First-principles data

Calculations on the Au-In-Bi compound Au2InBi (P4/mmm) (uniaxially strained by -2.25% along [100]) with vdW-DF-C09 yield a density of states within about 0.2 eV of the Fermi level of 0.437 states/eV per atom. Calculations on the Ta-Co compound TaCo2 (Fd-3m) (spin polarization neglected) with OFR2 yield a density of states within about 0.2 eV of the Fermi level of 1.528 states/eV per atom and an energy relative to the ferromagnetic start of 7.16 meV per Co atom.